a Ge dangling bond (backed by two Si and one Ge) near the interface of SiO2 on relaxed Si0.75Ge0.25(001) (1.4 Å into the Si0.75Ge0.25 from interface 1) was studied in HSE06 (remark: one site in one model; this method failed its lab check on Si and SiC), where its vertical charge transition level above the Si0.75Ge0.25 VBM (charge 0 → -1) equals 1.14 eV, its relaxation energy after the vertical transition from charge 0 to -1 equals 0.35 eV, its vertical charge transition level above the Si0.75Ge0.25 VBM (charge -1 → 0) equals 0.33 eV, its relaxation energy after the vertical transition from charge -1 to 0 equals 0.46 eV and its mass-weighted structural difference between the equilibrium geometries in charge states 0 and -1 equals 4.7 amu^½ Å. The band of the bend of SiH bonded to Ge and two Si (2 modes per cell) at the reacting site after the step SiH4(g) → SiH3* + H* (at two bonded surface atoms (bare Ge and bare Ge)) on Si(110) covered with hydrogen except at the reacting site (lateral cell size 1.3 nm²) was studied in rev-vdW-DF2 (remark: the product may have lower forms), where its ω_harm (intensity-weighted mean) equals 606 cm-1. CN on Rh(111) with 4.0 preadsorbed C atoms per nm² (simulation cell of 1.01 nm² in the surface plane) was studied in optB88-vdW//rev-vdW-DF2 (remark: the same calculation in rev-vdW-DF2 missed its lab check on clean surfaces; the layer rearranges into a higher form than its reference, and a lower one may exist), where its ΔE_f (vs. CH4(g), NH3(g), H2(g)) equals 2.58 eV and its shift in adsorption energy vs. the clean surface (positive if weaker) equals 0.39 eV. Within r2SCAN+rVV10, the reaction Si-C + H2 → Si-H + H-C of one molecule with one Si-C bond in organosilicate glass (SiCOH) with CH2 as a quarter of its bridges (modelled as Si32C16O48H32) (at one 1.87 Å bond picked as typical, with the attacked Si bonded to 1 O and 3 C, and the leaving C to 2 H and 2 Si at angles of 109°, 110° and 116° to the bond) (remark: this method missed its lab check on reaction energies; the glass is a bond-switching model) is found to have a reaction free energy ΔG (T = 25 °C, p = 1 bar for each gas) of 0.91 eV, a reaction free energy ΔG (T = 400 °C, p = 1 bar for each gas) of 1.36 eV and a reaction free energy ΔG (T = 900 °C, p = 1 bar for each gas) of 1.96 eV. Within r2SCAN + harmonic transition-state theory, a-Al2O3/a-In3GaZn2O8 interface with a nearby oxygen vacancy (2.4 Å into the amorphous In3GaZn2O8 from interface 2, total charge +1, reaction: H in the O vacancy → the vacancy + H on a nearby anion) (remark: one path at one site in one model; may include a change elsewhere in the stack; an end point may not be fully relaxed; only H's modes are counted; no tunnelling; not checked against measurements) is found to have a factor by which the forward reaction is faster with hydrogen than with deuterium at 125 °C of 2.0, a factor by which the forward reaction is faster with hydrogen than with deuterium at 400 °C of 1.6, a k_r,H/k_r,D at 125 °C of 5.6 and a k_r,H/k_r,D at 400 °C of 2.8. Within HSE06 on r2SCAN+rVV10 geometries, polar orthorhombic (Pca21) Hf0.5Zr0.5O2 with Yb on 6.25% of the cation sites and compensating vacancies on 1.56% of the O sites (stress-free, one quasi-random Hf15Zr15Yb2O63 cell, uniform polarization reversal through the tetragonal structure) (remark: 4f levels left out) is found to have a calculated band gap (at the transition state) of 5.36 eV. Within harmonic transition-state theory on RPBE//rev-vdW-DF2, the reaction CH2* → CH* + H* on Si-terminated PtSi(011) (axes b < a < c) is found to have a log10 of the forward rate constant in s⁻¹ at 200 °C of -4.8, a log10 of the forward rate constant in s⁻¹ at 300 °C of -1.6 and a log10 of the forward rate constant in s⁻¹ at 400 °C of 0.6. Within a collision-limit estimate on r2SCAN-D4//PBE0-D3(BJ) with Lindemann falloff, the gas-phase reaction CH3CHNCH3 → CH3CHNCH2 + H (remark: not checked against measurements) is found to have a decadic logarithm of the maximum rate coefficient in s⁻¹ at 300 °C in 100 Pa of N2 of -14.2. the reactant-side complex along the gas-phase abstraction path from BBr3 + SiH3 to BBr2 + SiH3Br (spin doublet) was studied in ωB97X-D3(BJ), where its length of the B–Br bond that is cleaved in the reaction equals 1.94 angstrom, its Mayer bond index of the B-Br bond that the reaction cleaves equals 1.23, its Si–Br distance (bond formed in the reaction) equals 3.14 angstrom and its silicon-bromine bond order from Mayer analysis for the bond that the reaction forms equals 0.10. Within rev-vdW-DF2, the decomposition of adsorbed RuO(Me-amd) to adsorbed Ru(Me-amd) and adsorbed O on ruthenium (10-11) (Me-amd: N,N'-dimethylacetamidinate) (remark: this method missed its lab check) is found to have an E_TS − E_IS, with the adsorbed reactant as initial state of 0.33 eV. Within r2SCAN+rVV10, a freestanding (-101)-oriented monoclinic ZrO2 (P21/c) thin film with a thickness of 8 cation layers (with 1 × (2 N in place of 3 O) per side per cell, in-plane cell area 35 Å²) (remark: not checked against measurements) is found to have a vertical distance from cation layer 1 to cation layer 2, counted from the surface and averaged over the upper and lower faces of 1.612 angstrom, a vertical distance from cation layer 2 to cation layer 3, counted from the surface and averaged over the upper and lower faces of 1.930 angstrom, a vertical distance from cation layer 3 to cation layer 4, counted from the surface and averaged over the upper and lower faces of 2.072 angstrom and a vertical distance from cation layer 4 to cation layer 5, counted from the surface and averaged over the upper and lower faces of 1.975 angstrom. Within LAK, YAg in Pm-3m (r2SCAN structure) is found to have a Sharvin conductance per unit area through the (001) plane of 0.549 ×10¹⁵ S/m², a Sharvin conductance per unit area through the (110) plane of 0.608 ×10¹⁵ S/m² and a Sharvin conductance per unit area through the (111) plane of 0.625 ×10¹⁵ S/m². Within CCSD(T)//ωB97X-D3(BJ), the LuBr⁻ + Br dissociation channel of electron attachment to an isolated LuBr2 molecule (remark: not checked against measurements) is found to have a thermodynamic threshold energy at 0 K of 3.27 eV. Si substituting for Co at the coincidence interface of B20 CoSi(001) with Ti(0001) (substituting for Co 1.1 Å from the interface plane, towards the Ti, one antisite atom per 1.15 nm², matched at 6:15 surface cells, rotated by 0°, Ti strained by 3.4% and -0.5%) was studied in r2SCAN (remark: not checked against measurements; an idealized interface, with no sites tried inside the Ti; the partner has distorted; may not be fully relaxed; the host has moments that may be an artifact; the interface was relaxed in a higher electronic state; an atom of the other material was displaced; the antisite atom relaxes over 1 Å off that site), where its segregation energy relative to a substitutional site in bulk CoSi (negative = favorable segregation) equals -4.16 eV. CH3NCO adsorbed on Cu(111) was studied in RPBE//rev-vdW-DF2 (remark: the same calculation in rev-vdW-DF2 missed its lab check), where its adsorbate binding energy (negative = attractive) equals 0.54 eV and its E_f (vs. CH4(g), NH3(g), H2O(g), H2(g)) equals 4.45 eV. Within r2SCAN + Landauer transport, interstitial nitrogen at the Σ3 (112)[1-10] symmetric tilt grain boundary in NiAl with the CsCl structure (solute coverage 4.98 atoms/nm²) (remark: this method missed its lab check on pure metals' clean boundaries) is found to have a ΔRA relative to the clean boundary of 0.639 fΩ m², an ASR (area-specific resistance) of 0.929 fΩ m², an average electron reflection coefficient of 49.3 % and a Landauer G/A of 0.5306 ×10¹⁵ S/m². Within ωB97M-V//ωB97X-D3(BJ), gaseous VCl3(NMe2) (name: trichloro(dimethylamido)vanadium) (remark: spin-contaminated) is found to have a V(3d) character of the hole left by vertical ionisation of 77 %, a Cl(3p) character of the hole left by vertical ionisation of 18 % and a r_rms (ionized orbital, vertical ionization) of 1.3 angstrom. An O atom (bonded to 2 In, 1 Ga and 1 Zn; 3.65 Å from the defect) at an O vacancy holding one H (charge -1; as H on metal; the missing O was bonded to 1 In and 2 Ga; nearest metals Ga at 1.5 Å, Zn at 1.6 Å, Zn at 2.3 Å, Ga at 2.5 Å and Ga at 3.0 Å) in amorphous form of InGaZnO4 was studied in HSE06 on r2SCAN geometries (remark: such values missed their lab check; a learned potential made the glass; metals trap two of the electrons, and in HSE06 such forms are almost never as stable as charge +1), where its oxygen-17 quadrupolar coupling C_Q equals -1.26 MHz. Within RPBE on r2SCAN geometries, Al diffusion by exchange with a vacancy in titanium silicon carbide in P63/mmc, hexagonal (substitutional on the Si site, paired with V_Si) (remark: not checked against measurements) is found to have an impurity–vacancy binding energy (positive if attractive) of -0.01 eV. Dissolved Ag in titanium carbide in Fm-3m, cubic (rich conditions defined by equilibrium with the elemental solids or by vacancy formation energies falling to zero, other intermetallic or compound phases disregarded) was studied in RPBE on r2SCAN geometries (remark: not checked against measurements), where its equilibrium E_a for interstitial diffusion from the ground-state site, Ti-rich equals 6.80 eV and its equilibrium E_a for interstitial diffusion from the ground-state site, C-rich equals 6.30 eV. Within rev-vdW-DF2, the reaction CHNH* → CH* + NH* on Si-terminated NbSi2(10-12) (remark: this method missed its lab check) is found to have an E_TS − E_IS, with the adsorbed reactant as initial state of 0.64 eV. The band of the antisymmetric Ga-O stretch of OH bonded to two Ga (mixed with the skeletal bend at OH bonded to two Ga; Ga-O stretch of OH bonded to Ga; 8 modes per cell) on hydroxylated (010) surface of β-Ga2O3 with terminal and bridging OH densities of 5.8 and 5.8 nm⁻² respectively (lateral cell size 1.4 nm²) was studied in r2SCAN+rVV10 (remark: noisy force constants), where its bond-projected interatomic force constant in Cartesian coordinates equals 10.1 eV/Å². ordered Mg0.5Zn0.5Ag in Fm-3m, cubic (cell and coordinates from the r²SCAN meta-GGA) was studied in PBEsol + Boltzmann transport with a constant relaxation time (remark: the same calculation in r2SCAN missed its lab check on Hall coefficients for a constant mean free path), where its ordinary Hall effect (OHE) coefficient at 295 K (weak field, negative for electrons) equals 0.192 ×10⁻¹⁰ m³/C. The reaction [C4H9S]* + HfCl4 → Cl* + [C4H9S]HfCl3 at a full inhibitor layer of butanethiol (bound by BuSH → C4H9S* + ½ H2; 5.6 per nm²), less one molecule per cell, on pristine TiN(100) (1.78 nm² surface unit cell, gas-phase pressure of 10 Pa) was studied in transition-state theory on r2SCAN+rVV10 (remark: not checked against measurements; in the adsorbed product the ligand only bridges to the surface; other bonds change too; the reference layer relaxed to a lower form; the separated products may be too high; with estimated vibrations), where its E_a,des of the gaseous product at 250 °C (Arrhenius) equals 0.92 eV, its log10 A (s⁻¹) for desorption of the gaseous product at 250 °C equals 20.4 and its log10 of the rate coefficient for desorption of the gaseous product in s⁻¹ at 250 °C equals 11.6.